Calculated properties

With PBE0-D3(BJ)//ωB97X-D3(BJ), we obtain for the gas-phase dissociative electron attachment e⁻ + SnMe3(NEt2) → SnMe2(NEt2) + CH3⁻ (remark: not checked against measurements) a minimum energy thermochemically required for the reaction at 0 K of 2.79 eV.
Calculations on the reaction [C4H10O3Si]H* + HfCl4 → [C4H10O3Si]HfCl3* + HCl at a full inhibitor layer of butyltrihydroxysilane (bound by Si(nBu)(OH)3 → SiC4H11O3* + ½ H2; 5.4 per nm²), less one molecule per cell, on clean (110) facet of W (1.48 nm² cell, gas at 10 Pa) with transition-state theory on r²SCAN+rVV10 (remark: not checked against measurements; from a constrained structure, not a true saddle; the reference layer relaxed to a lower form; the separated products may be too high; with estimated vibrations) yield a lg(r_net / s⁻¹) per site, competing pathways excluded, T = 150 °C of -3.0, a lg(r_net / s⁻¹) per site, competing pathways excluded, T = 250 °C of -2.7 and a lg(r_net / s⁻¹) per site, competing pathways excluded, T = 350 °C of -2.4.
With PBEsol on r²SCAN+rVV10 geometries, we obtain for an isolated Al2O3(100) slab of 6 cation layers built from the θ phase (C2/m) (indexed on a 11.8 × 2.9 × 5.6 Å cell, 2×1 cell, with 1 H2O taken up on each face per 33 Å² cell) (remark: not checked against measurements) an excess energy over the bulk corundum-type α phase (space group R-3c) and isolated H2O at 0 K of 160.9 meV per cation and an energy of the crystal that it was cut from relative to the bulk α (corundum, R-3c) phase of 94.7 meV per cation.
With RPBE ΔSCF on r²SCAN+rVV10 geometries, we obtain for a surface Si atom (bonded to 4 Ni and Si, and to O of the adsorbate; 0.1 Å above the adsorbate-free surface's top heavy atom) beside intact adsorbed acetic acid on NiSi(010) (clean surface, Pnma indexing, b = shortest axis) (coverage 0.89 per nm²) (remark: its lab check passed, but had no case like this; the thin slab distorts; the surface is metastable, as it has a lower form; at best metastable, as a reacted form is lower) a Si 2p3/2 core-level binding energy relative to E_F (calibrated against one experimental peak) of 99.93 eV and a ΔE_B(Si 2p3/2) relative to the substrate line of 0.26 eV.
With ωB97X-D3(BJ), we obtain for gaseous SnH3F⁺ (doublet, rearranged, cation of: fluorotrihydridotin) a maximum Hirshfeld net spin (α − β) at any one hydrogen centre of 0.12 and a Hirshfeld spin population ρ_spin(F) of 0.01.
Calculations on the reaction [CHO2]* + Ru(EtCp)2 → EtCp* + [CHO2]Ru(EtCp) (Ru(EtCp)2 = bis(ethylcyclopentadienyl)ruthenium) at a full inhibitor layer of HCOOH (bound by HCOOH + OH* → CHO2* + H2O; 1.4 per nm²) on methylated amorphous SiO2 with 2.8 Si-CH3/nm² and 1.4 OH/nm² (model of SiOCH) (1.45 nm² cell) with rev-vdW-DF2//r²SCAN+rVV10 (remark: not checked against measurements; from a constrained structure, not a true saddle; one patch of a glass that a learned potential made; the slab may have a lower form) yield a transition-state energy relative to the separated reactants of 2.70 eV and a reaction barrier from the adsorbed state of 3.31 eV.
With LAK on r²SCAN geometries, we obtain for an O atom (bonded to 2 In and 2 Ga at 1.91 to 2.33 Å) in amorphous InGaZnO_x (In/Ga/Zn molar ratio 1/2/1) (defect-free, quenched sample 1) (remark: such values missed their lab check; a learned potential made the glass) a ¹⁷O quadrupolar coupling constant C_Q of -1.55 MHz.
Calculations on an O atom (bonded to 4 Zn; 2.90 Å from the defect) at an O vacancy holding one H (charge -1; as H on metal; the missing O was bonded to 2 In and 2 Zn; nearest metals Zn at 1.8 Å, In at 2.0 Å, Zn at 2.3 Å, In at 2.7 Å and In at 3.7 Å) in amorphous InGaZnO_x (In/Ga/Zn molar ratio 5/1/6) with DFT-r2SCAN (remark: not checked against measurements; a learned potential made the glass; it may ionize in a larger cell; metals trap two of the electrons, and in HSE06 such forms are almost never as stable as charge +1; without the cell's charged background, about 0.2 eV higher per unit of positive charge; with the core hole its sign may differ) yield an initial-state oxygen 1s core-electron binding energy minus its mean value in the film without defects of 0.03 eV and an initial-state O 1s core-level binding energy shift relative to the same atom in the defect-free structure of -0.06 eV.